First-principles data

aqueous cleavage of the Si-Ge bond of Si(OH)2-Ge on an edge of a ten-atom cage cut from silicon and capped with H, as on a (100) face, with Si elsewhere (a cluster model of SiGe) by water, associative reaction in pure water with 3 more waters included explicitly by ωB97M-V/C-PCM//B3LYP-D4 (remark: this method missed its lab check; the change with temperature is unreliable; ωB97M-V's barriers for Ge and SiGe are far above those from measured etch rates) => log₁₀(k_TST/s⁻¹) per bond (pure H₂O, 80 °C) 2.5, log₁₀(k_TST/s⁻¹) per bond (pure H₂O, 160 °C) 2.8
adsorbed In monomer on the p(2×2) buckled-dimer phase of clean Ge(100) by transition-state theory on PBEsol with r2SCAN+rVV10's prefactor (remark: the same calculation in r2SCAN+rVV10 missed its lab check on barriers; the search for paths was incomplete) => single-path hopping rate in the second most favorable direction at 25 °C 2.1e+08 s⁻¹, single-path hopping rate in the second most favorable direction at 100 °C 1.4e+09 s⁻¹, single-path hopping rate in the second most favorable direction at 250 °C 1.2e+10 s⁻¹, single-path hopping rate in the second most favorable direction at 400 °C 3.8e+10 s⁻¹
dissociation SiH2Cl2* → SiH2Cl* + Cl* on the mixed Ru/Si-terminated RuSi(110) surface (CsCl structure) precovered with 2.1 tmm per nm², 0.97 nm² cell, tmm: trimethylenemethane by harmonic transition-state theory on rev-vdW-DF2 (remark: this method missed its lab check on clean surfaces' barriers; the barrier may be far too high, as the path may not begin at the reactant's lowest pose) => log10 of the site-normalized backward rate constant in s⁻¹ at unit coverages, 300 °C 2.7, log10 γ (reaction probability per gas-phase collision with the surface, no blocking by the layer, 300 °C) 0.0
protonolysis reaction Ta(NH2)Cl4(g) + NH3(g) → Ta(NH2)2Cl3(g) + HCl(g) by ωB97X-D3(BJ) => new Ta–N bond length in the first product 1.97 angstrom, Mayer's bond order for the new tantalum-nitrogen bond in the first-listed product 1.24, q_Ta (Hirshfeld, product 1) 0.67 e, d(H–Cl) of the new bond in the second product 1.28 angstrom, Mayer bond index for the H-Cl bond formed in the second product 0.99